We ran PET-OMat-S+D3(BJ) (machine-learned potential) on AlGa3B4N4P4 (P-6m2) (+1% biaxial strain in the (0001) plane) and found that its strain energy is 4.972 meV/atom and its average of the two in-plane principal stresses (tension taken as positive) is 5.420 GPa.
We ran GGA-PBE on orthorhombic perovskite KNbO3 (+0.75% shear deformation between [100] and [010]) and found that its strain energy is 0.197 meV/atom and its tangential stress is 0.625 GPa.
We ran GGA-PBE on CdSc2Te4 (I-4, no. 82) (ε = -4.5% along [001], all other strain components zero) and found that its strain energy is 5.701 meV/atom and its uniaxial tensile stress (negative in compression) is -0.997 GPa.
When WTiO4 (Cmmm, no. 65) (+1% [010] uniaxial strain) is calculated with PET-MAD-S 1.6 (machine-learned potential), the strain energy is 1.437 meV/atom and the uniaxial tensile stress (negative in compression) is 4.240 GPa.